## Al8Cu3Co5 (Pm-3m, cubic), V_Co⁰ defect
DFT (r2SCAN) results
change of the net moment by a vacancy: 2.1 μB

## MoTaCsSe2S2 (Pmm2, orthorhombic), V_Se⁰ defect
r²SCAN+rVV10 results
change of the net moment by a vacancy: 0.00 μB

## Ti8Al3N7 (R-3m, rhombohedral), V_Al⁰ defect
DFT (r2SCAN) results
change of the net moment by a vacancy: 0.00 μB

## AlSc (I-4, tetragonal), V_Sc⁰ defect
DFT (r2SCAN) results
change of the net moment by a vacancy: -2.54 μB

## Zr2AlN (Cmcm), neutral N vacancy
DFT (r2SCAN) results
change of the net moment by a vacancy: 0.00 μB

## TiGeO4 (Cmmm, orthorhombic), V_O⁰ defect
DFT (r2SCAN) results
remark: unsure
change of the net moment by a vacancy: 0.00 μB

## ordered Ca2Mg1.5Cd1.5AgAs4 (P3m1, trigonal), V_Ca⁰ defect
DFT (r2SCAN) results
change of the net moment by a vacancy: 0.00 μB

## ThBi2O4S (P2/m, monoclinic), V_Bi⁰ defect
DFT (r2SCAN) results
remark: unsure
change of the net moment by a vacancy: 0.00 μB

## Ti3AlZn3LaO12 (R-3, rhombohedral), V_O⁰ defect
DFT (r2SCAN) results
change of the net moment by a vacancy: 0.00 μB

## V2W10N13 (I4/mmm), neutral N vacancy
DFT (r2SCAN) results
change of the net moment by a vacancy: 0.00 μB

## Zn2Ca3As2Se2 (R-3m, rhombohedral), V_Se⁰ defect
r²SCAN+rVV10 results
change of the net moment by a vacancy: 0.00 μB

## Cu2AgSbTe4 (I-42m, tetragonal), V_Cu⁰ defect
r²SCAN+rVV10 results
change of the net moment by a vacancy: 0.00 μB